{"formula": "CrNi2PtN", "sg": "P4/mmm", "xc": "r2SCAN", "remark": "doubtful: the cell and its end members may not have kept one structure", "ΔH_mix relative to Ni3PtN (Pm-3m) and Cr3PtN (Pm-3m) [meV atom⁻¹]": -137.4}
{"formula": "Cr2NiPtN", "sg": "P4/mmm", "xc": "rev-vdW-DF2", "remark": "doubtful: it includes the strain energy of another functional's geometry", "ΔH_mix relative to Ni3PtN (Pm-3m) and Cr3PtN (Pm-3m) [meV atom⁻¹]": 41.86}